Simulation summary

* La2NiZrO6 [R-3]: HSE (remark: not the ground state) max. atomic spin moment ms 1.746 μB